tetragonal tristrontium aluminate (Sr₃Al₂O₆) [#139]
functional: GGA-PBEsol
zero-frequency electronic refractive index (directional average): 1.931
double refraction (ne − no): 0.016
experiment: Sr3Al2O6 (phase not stated): refractive index 1.728 (at 589 nm)

rhombohedral CaB₂SiO₆ [#148]
functional: GGA-PBEsol
zero-frequency electronic refractive index (directional average): 1.783
double refraction (ne − no): -0.102